DFT results

| Compound | Case | Functional | Rhodium-chlorine distance in the activated complex (bond being broken) [Å] | Forming Cl-Si bond distance at the TS [Å] | Modulus of the imaginary harmonic frequency of the transition structure on a rigid slab [cm⁻¹] | Q_ads^TS (Bader, net) [e] | Zero-point vibrational energy correction to the forward reaction barrier [eV] |
|---|---|---|---|---|---|---|---|
| Langmuir–Hinshelwood step RhCl(PF₃)₂* + Si* → Rh(PF₃)₂* + SiCl* on the (211) surface of Rh precovered with 4.5 Si per nm² | periodic surface cell of 1.78 square nanometres | rev-vdW-DF2 | 3.61 | 2.93 | 14 | -0.01 | -0.02 |